| formula | space group | case | functional | remark | result |
|---|---|---|---|---|---|
| AsMgNi2O6 | No. 146 | neutral point defect V_Ni (site 2 of 2), 40-atom host supercell, chemical potentials taken from the elemental phases | LDA | doubtful: it includes the strain energy of another functional's geometry | defect formation enthalpy ΔHf 1.94 eV |
| AlCu3In4Ni2 | No. 8 | - | MACE-MPA-0 (machine-learned potential) | - | E_form -0.12 eV/atom |
| Ir3La2MnSi4 | No. 115 | neutral point defect V_Ir (4-fold site), calculated in a cell of 30 atoms | r2SCAN | - | mean outward displacement of first-shell atoms from the defect site 0.142 Å; largest displacement of a host atom 0.153 Å |
| alpha-PbO2 | Pbcn | (010) surface, 14.8 Å film | LDA | - | conduction band minimum below the vacuum level 7.40 eV |
| Al4AsIn2PSb4 | No. 8 | - | SevenNet-0 (machine-learned potential) | - | E_form -0.19 eV/atom |
| AsCaCu4Sb | No. 65 | - | r2SCAN | - | E_form -0.33 eV/atom |
| (100) AuCaCuGe2 surface | No. 119 | slab thickness = 6.3 Å | LDA | - | WF 4.10 eV |
| AsMg2P3Sn2 | No. 5 | point defect Ag_Mg, substituted fraction x = 1/12 | r2SCAN | - | substitution energy 2.41 eV |
| FeHfNiSi2 | No. 119 | - | PBEsol | - | E_form -0.76 eV/atom |
| Cu4Ge | No. 125 | - | HSE06 | - | atomic volume 13.8 Å^3/atom |
| Ga2IrZr5 | No. 139 | - | PBEsol | - | E_form -0.48 eV/atom |
| In2AlP3 | Cmc21 | (110) surface, 11.9 Å film | vdW-DF3-opt1 | - | conduction band minimum below the vacuum level 4.04 eV |
| ZrPd3 | I4/mmm | neutral Pd vacancy (site 2 of 2), 32-atom cell | MS0 | - | DOS within ~0.4 eV of EF 0.465 states/eV per atom |
| CaCuLaTe3 | No. 63 | - | HSE06 | - | calculated widest gap in the density of states around EF 1.300 eV; calculated HOMO-LUMO gap 1.300 eV |
| Hf2SnS5Se | - | neutral Hf vacancy (next to 6 S) in a sheet, 27-atom cell | HSE06 | doubtful | valence band maximum below the vacuum level 6.76 eV |
| Sb2ScY | No. 164 | - | MACE-MPA-0 (machine-learned potential) | - | second-order elastic constant C44 44.86 GPa; ν (Hill average) 0.243; longitudinal sound speed in the polycrystalline material 4.297 km/s; polycrystalline transverse sound velocity 2.505 km/s; θD from elastic constants 270.4 K |
| (110) CuGaY2 surface | No. 225 | slab thickness = 4.9 Å | SevenNet-0 (machine-learned potential) | - | surface energy 0.75 J/m2 |
| GeSn4Te5 | No. 12 | neutral point defect Li_i, 30-atom host supercell, chemical potentials taken from the elemental phases | mBEEF | doubtful: it includes the strain energy of another functional's geometry | defect formation enthalpy ΔHf -0.48 eV |
| (0001) MnNi3 surface | No. 166 | slab thickness = 4.0 Å | r2SCAN | - | surface energy 2.09 J/m2 |
| Ho2PdZn | P4/mmm | (110) surface, 5.0 Å film | PBEsol | - | surface energy 0.97 J/m2 |
| (100) KLi2SbSe4 surface | No. 121 | slab thickness = 3.5 Å | HSE12 | - | valence band maximum below the vacuum level 6.57 eV |
| Ga4S3Se | No. 187 | - | r²SCAN+D3(BJ)-ATM | - | calculated widest gap in the density of states around EF 1.773 eV; calculated HOMO-LUMO gap 1.773 eV |
| WAl | P4/nmm | (110) surface, 11.5 Å film | rev-vdW-DF2 | - | WF 4.86 eV |
| YScAuAg | P4mm | (110) surface, 9.7 Å film | TM | doubtful: it includes the strain energy of another functional's geometry | surface energy 1.30 J/m2 |
| Co3Pt4W2 | No. 12 | - | PBEsol | - | shortest interatomic distance 2.504 Å |
| AgBaCrTe3 | No. 11 | - | r2SCAN | doubtful: the gap is so narrow that the bands may be inverted | direction-averaged hole mass mh (harmonic mean) 0.382 m₀ |
| AsGa2P | No. 6 | point defect Se_P (site 1 of 4), substituted fraction x = 1/8 | HSE06 | doubtful: it includes the strain energy of another functional's geometry | substitution energy 0.89 eV |
| B2Co2Hf | No. 139 | point defect Rh_Co, 10% Rh-doped | HSE06 | - | DOS within ~0.4 eV of EF 0.241 states/eV per atom |
| Bi4O11Ta2 | No. 2 | point defect Si_Bi (site 3 of 4), substituted fraction x = 1/8 | PBEsol | - | a-axis lattice constant 6.574 Å; b-axis lattice constant 7.590 Å; unit-cell edge length c 10.04 Å; change in cell volume per atom -0.207 % |
| CGaTi3 | No. 12 | point defect Ta_Ti (next to 1 C), substituted fraction x = 1/18 | HSE06 | - | substitution energy 0.17 eV |
| Pt9SnZn2 | No. 123 | neutral point defect V_Pt (site 4 of 4), 24-atom host supercell, chemical potentials taken from the elemental phases | HSE06 | doubtful: it includes the strain energy of another functional's geometry | defect formation enthalpy ΔHf 1.17 eV |
| (0001) Ca2IrZn6 surface | No. 164 | slab thickness = 11.9 Å | r2SCAN | - | surface energy 0.97 J/m2 |